Calculated properties

* monoclinic MoRh (P2/m, No. 10), in the unit cell of NbRh: r²SCAN electronic density of states near the Fermi level (within about 0.2 eV) 0.796 states/eV per atom
* hexagonal Sn (P-62m, No. 189): PBEsol electronic density of states near the Fermi level (within about 0.2 eV) 0.571 states/eV per atom
* SnSi2 (Imma), -2.25% biaxial strain in the (001) plane: rSCAN electronic density of states near the Fermi level (within about 0.2 eV) 0.124 states/eV per atom
* tetragonal Hf3ZrSn2 (P-4m2, No. 115), (001) biaxial strain, ε = -1.5%: r²SCAN electronic density of states near the Fermi level (within about 0.2 eV) 0.634 states/eV per atom, energy difference ΔE with respect to the unstrained lattice 4.981 meV per atom, half-trace of the in-plane stress tensor (compression negative) -2.392 GPa
* Mo2Cr3Fe (R-3m), at 12 GPa: PBEsol electronic density of states near the Fermi level (within about 0.2 eV) 1.387 states/eV per atom
* trigonal HfTi3Zn2 (P-3m1, No. 164): HSE06 electronic density of states near the Fermi level (within about 0.2 eV) 0.311 states/eV per atom, spin polarization near the Fermi level -22.54 %, largest local spin magnetic moment μ_spin 1.265 μB
* hexagonal BaPtTe (P-6m2, No. 187): HSE06 electronic density of states near the Fermi level (within about 0.2 eV) 0.043 states/eV per atom
* orthorhombic NiGe (Pnma, No. 62), under biaxial strain of -3% in the (001) plane, other dimensions fixed: rMS-RPBEl electronic density of states near the Fermi level (within about 0.2 eV) 0.307 states/eV per atom
* Ba2As (I4/mmm): rMS-RPBEl electronic density of states near the Fermi level (within about 0.2 eV) 0.544 states/eV per atom
* hexagonal Zr3Pt2RhZn3 (P-62m, No. 189): LDA electronic density of states near the Fermi level (within about 0.2 eV) 0.703 states/eV per atom
* orthorhombic TiW2 (Cmme, No. 67): HSE03+SOC electronic density of states near the Fermi level (within about 0.2 eV) 0.824 states/eV per atom
* orthorhombic Zr3Nb3Ir2 (Pmm2, No. 25), in the unit cell of Ti3Nb3Ir2: LAK electronic density of states near the Fermi level (within about 0.2 eV) 0.694 states/eV per atom